Computed values

Compound  Space group  Case  Theory  Result  lab value
ZrSiO₄  I4₁/amd  temperature: 300, grain: 20  Boltzmann equation in PBEsol  isotropic average of κph at T = 300 K from the Peierls-Boltzmann equation at the PBEsol level 20.55 W/m-K; PBEsol Boltzmann-transport lattice thermal conductivity κl along the lowest-κ direction at 300 K 19.23 W/m-K; ratio of highest to lowest directional lattice thermal conductivity at 300 K from the Boltzmann transport equation with PBEsol 1.20; PBEsol-BTE average phonon linewidth normalized by frequency at 300 K 0.94 %; fraction of lattice thermal conductivity due to wave-like tunneling at 300 K from the Boltzmann transport equation with PBEsol 2.09 %; mean phonon thermal conductivity κph at 300 K and 20 nm grain size from the Boltzmann transport equation with PBEsol force constants 7.19 W/m-K  thermal conductivity 5.7 W/(m K) (zircon, 293 K)
Li2SnS3  C2/c  -  r2SCAN+rVV10  shear modulus G 36 GPa; Young modulus 86 GPa  -
Co₃Al₄(112̄0) surface  R3̄m  -  DFT (r2SCAN)  γ_surf 1.98 J m⁻²  -
HgCd4Se5  R3m  -  r2SCAN+rVV10  magnetic moment per atom 0.00 μB/atom  -
Ba3TiO5  I4/mcm  -  r2SCAN0, of the electrons alone, at long wavelengths  birefringence Δn 0.019; optical index n 1.889  -
Na₅Ca₂(101̄4) surface  R3̄m  -  DFT (r2SCAN)  E_vac − EF 2.85 eV  -
KGeON  Pca2₁  -  DFT (r2SCAN)  lattice thermal conductivity κa at 300 K from r2SCAN BTE calculations 4.43 W/m-K; κL along b at 300 K (r2SCAN, phonon BTE) 1.83 W/m-K; lattice thermal conductivity κL in the c direction at 300 K from the phonon BTE with the r2SCAN functional 6.05 W/m-K; Λ50 at 300 K (phonon BTE, r2SCAN) 33.2 nm; lattice contribution to the thermal conductivity at 300 K (directional average, single isotope per element, r2SCAN + BTE) 4.15 W/m-K; four-phonon (4ph) share of scattering among the phonons responsible for heat transport at 300 K from the Peierls–Boltzmann equation in r2SCAN 10.0 %  -
MgHf₃N₄  R3̄m  -  DFT (r2SCAN)  fully quasi-harmonic mean linear thermal expansivity at T = 300 K computed with r2SCAN 8.4 ppm/K; absolute ratio of negative- to positive-Grüneisen mode contributions to thermal expansion at 300 K, calculated with r²SCAN 0.00 %  -
CaBi₄O₉  Cmc2₁  -  r2SCAN+rVV10  incompressibility 73 GPa  -
Ag₂BeSnSe₄  I4̄2m  -  Boltzmann equation in r2SCAN+rVV10  relative coherence contribution to the lattice thermal conductivity at 300 K (BTE, r2SCAN) 15.65 %; max/min LTC anisotropy at 300 K (DFT-r2SCAN + BTE) 1.57; lattice contribution to the thermal conductivity along the least conducting axis at 300 K, calculated by solving the BTE with the r²SCAN functional 0.67 W/m-K; average phonon linewidth-to-frequency ratio at 300 K from the Boltzmann transport equation with r2SCAN 5.80 %; average κL at 300 K (BTE, r2SCAN) 0.93 W/m-K; average lattice thermal conductivity at 300 K for a grain size of 20 nm (r2SCAN+rVV10) 0.628 W/m-K  -
Pb7Zr3O20  Cmmm  -  hybrid DFT (HSE06)  computed band gap 1.93 eV  -
MnP2O6  C2/c  -  r2SCAN+U  site magnetic moment (max.) 4.21 μB; saturation magnetic polarisation Js 0.00 T; magnetic energy difference ΔE = E_other − EFM (lowest-energy other order) -2.4 meV per magnetic atom  -